VZnGa2 in I-4m2 was studied in DFT-r2SCAN, where its electronic DOS in a window of about ±0.2 eV centered on the Fermi energy equals 0.434 states/eV per atom and its average Fermi velocity equals 4.236 10⁵ m/s.
The (10-10) facet of ordered Ba0.5Ca0.5F in R-3m, no. 166 (5.0 Å thin film) was studied in DFT-r2SCAN, where its mean NN distance equals 2.261 Å, its slab thickness d between the centres of the outermost atoms equals 4.174 Å and its separation of the closest pair of atoms equals 2.118 Å.
The (110) facet of thortveitite-type Mn2As2O7 (5.2 Å thin film) was studied in DFT-HSE06 (remark: not the ground state), where its mean NN distance equals 1.754 Å, its slab thickness d between the centres of the outermost atoms equals 4.214 Å and its separation of the closest pair of atoms equals 1.663 Å.
Within HISS, the (10-10) facet of manganese hafnium fluoride MnHfF6 in R-3, no. 148 (6.7 Å thin film) is found to have a calculated bandgap energy of 6.73 eV.